Crystal, Symmetry, Case, Functional, Remark, Result
smithsonite (ZnCO₃), R3̄c, "Sb-for-Zn substitution, 1 in every 8 substituted", PBE+D3(BJ), -, total spin moment m_s of the cell 1 μ_B; largest local magnetic moment (spin contribution) 0.304 μ_B
Zn₃SiGe₂N₆, C2/m, "neutral Zn vacancy (site 2 of 2), 36-atom supercell", HSE06 hybrid DFT, "doubtful: a missing or small moment may come from starting with too little spin, or none", total spin moment m_s of the cell 0.000 μ_B; largest local magnetic moment (spin contribution) 0.000 μ_B
2H-SiC, -, "P-for-Si substitution, dopant: P, 4.17%", DFT (PBE), doubtful, total spin moment m_s of the cell 0.406 μ_B; largest local magnetic moment (spin contribution) 0.005 μ_B
GeSiO₄, C222₁, "Ag-for-Si substitution, 1 in every 4 substituted", DFT (PBEsol), -, total spin moment m_s of the cell 1 μ_B; largest local magnetic moment (spin contribution) 0.181 μ_B
BiSbSe₃, R3m, "Ge-for-Sb substitution, 1 in every 7 substituted", SCAN, "doubtful: the moment doesn't fit the electron count, so bands are partly filled on this k-mesh", total spin moment m_s of the cell 0.631 μ_B; largest local magnetic moment (spin contribution) 0.061 μ_B
In2NP, R3m, "neutral In vacancy (next to 4 P), 32-atom cell", DFT-LDA, doubtful, total spin moment m_s of the cell 0.450 μ_B; largest local magnetic moment (spin contribution) 0.124 μ_B
InGaAlP₃, P3m1, "Ge-for-In substitution, 1 in every 4 substituted", PBEsol+D3, doubtful, total spin moment m_s of the cell 0.240 μ_B; largest local magnetic moment (spin contribution) 0.037 μ_B
Al₃BAs₄, R3m, "neutral Al vacancy (site 3 of 3), 32-atom supercell", DFT (PBEsol), doubtful, total spin moment m_s of the cell 0.174 μ_B; largest local magnetic moment (spin contribution) 0.020 μ_B
wurtzite HgS, P6₃mc, "Cu-for-Hg substitution, 1 in every 18 substituted", PBE+D3, doubtful, total spin moment m_s of the cell 0.358 μ_B; largest local magnetic moment (spin contribution) 0.094 μ_B
orthorhombic perovskite ScAlO₃, -, "As-for-O substitution (site 1 of 2), dopant: As, 8.33%", WC, doubtful, total spin moment m_s of the cell 0.500 μ_B; largest local magnetic moment (spin contribution) 0.156 μ_B
K₃Ca₂SbO₆, Fddd, "neutral K vacancy (site 2 of 2), 24-atom supercell", DFT (PBEsol), -, total spin moment m_s of the cell 0.999 μ_B; largest local magnetic moment (spin contribution) 0.137 μ_B
HfTiO₄, P2₁2₁2, "Nb-for-Ti substitution, 1 in every 4 substituted", DFT (PBEsol), -, total spin moment m_s of the cell 1 μ_B; largest local magnetic moment (spin contribution) 0.219 μ_B
LiSr₃SbO₆, R3̄c, "Mn-for-Li substitution, 1 in every 4 substituted", DFT (PBE), "doubtful: the moment doesn't fit the electron count, so bands are partly filled on this k-mesh", total spin moment m_s of the cell 4.561 μ_B; largest local magnetic moment (spin contribution) 4.005 μ_B
C₃Si, P4̄m2, "neutral C vacancy (next to 2 C and 2 Si), 32-atom supercell at +1% (001) epitaxial strain", WC, "doubtful: the moment doesn't fit the electron count, so bands are partly filled on this k-mesh", total spin moment m_s of the cell 1.196 μ_B; largest local magnetic moment (spin contribution) 0.144 μ_B
Al₄PAs₂Sb, Pmm2, "neutral Sb vacancy, 32-atom supercell", mBJ, -, total spin moment m_s of the cell 1 μ_B
H4FeMnO4, P2/m, "Ga substituting for Mn, 1 in 4", r²SCAN+rVV10, not the ground state, total spin moment m_s of the cell 30.07 μ_B; largest local magnetic moment (spin contribution) 4.262 μ_B